| Compound | Symmetry | Case | Method | Density of states within about 0.4 eV of the Fermi level [states/eV per atom] |
|---|---|---|---|---|
| tetragonal ordered Zr₀.₅Ti₀.₅Ir₂Cu | P4/mmm, tetragonal | - | DFT (PBEsol) | 0.714 |
| tetragonal BaNb₄O₆ | P4/mmm, tetragonal | - | WC | 0.271 |
| trigonal Nb₃Mn₅Co₃Ga | P3m1, trigonal | - | HSEsol | 0.652 |
| orthorhombic Y₄BiTe₃ | Fmmm, orthorhombic | - | DFT (PBEsol) | 0.506 |
| tetragonal Ag₄CuAuBi₂Te₈ | I4̄m2, tetragonal | using the Ag₄CuAuV₂Te₈ cell parameters | DFT-LDA | 0.653 |
| Sc6CuTeSe | P-62c | - | hybrid DFT (HSE06) | 0.700 |
| hexagonal Nb₂RuAg₃ | P6₃/mmc, hexagonal | - | mBEEF | 0.940 |
| orthorhombic Mo₂WSnS₈ | Amm2, orthorhombic | - | rVV10 | 0.404 |